an S vacancy with added H near the interface of amorphous Al2O3 on monolayer MoS2, 1.5 Å into the monolayer MoS2 from interface 1 by r2SCAN+rVV10 (remark: one site in one model; the passivant doesn't stay bonded at the defect; its depth differs with its charge; not checked against measurements) -> binding energy (positive if bound) relative to interstitial H 1.0 Å into the amorphous Al2O3 (Fermi level at the VBM of monolayer MoS2) -0.76 eV